At the r²SCAN+rVV10 with HSE06 band edges level, an As atom occupying a S lattice site (AsS) in NbS₄ (C2/c, no. 15) (site 8f at 0.25 0.44 0.56) shows an unpaired electron count at charge 0 of 1 and an unpaired electron count at charge -1 of 0.00.

According to r²SCAN with HSE06 band edges, a F atom occupying an O lattice site (FO) in 1:2 ordered perovskite barium magnesium tantalum oxide (site 6i at 0.17 0.83 0.68) (remark: further charges may be stable) has an unpaired electron count at charge +1 of 0.00 and an unpaired electron count at charge 0 of 1.